| compound | space group | case | method | remark | result |
|---|---|---|---|---|---|
| Zr2PtNiSi4 | Pm | - | DFT (LDA) | - | average volume per atom 15.6 Å³/atom |
| trigonal ordered Mg₀.₅Hg₀.₅Se₀.₅Te₀.₅ | P3m1 | - | SevenNet-0 (machine-learned potential) | without LO-TO splitting | highest phonon wavenumber at q = 0 (without LO–TO splitting) 262 cm⁻¹ |
| cubic RuFe | Pm3̄m | - | DFT-PBE | - | ΔEf 0.17 eV/atom |
| rhombohedral K₂Li₂AsBr | R3m | - | DFT-PBEsol | - | ΔEf -0.74 eV/atom |
| rhombohedral CaSnS₂ | R3̄m | - | DFT-HSE06 | - | computed bandgap 1.78 eV |
| hexagonal magnesium diboride | - | +1.5% uniaxial strain along [1-100] | DFT-r2SCAN | - | DOS at EF 0.220 states/eV per atom; mean Fermi speed 8.771 10⁵ m/s; E_strain 2.727 meV per atom; uniaxial stress σ (positive in tension) 6.408 GPa |
| monoclinic MgHfTa₂O₈ | C2 | - | DFT-PBEsol | doubtful | me* 1.25 mₑ |
| hexagonal Mg₂PCl | P6̄m2 | - | DFT (LDA) | - | ΔEf -1.04 eV/atom |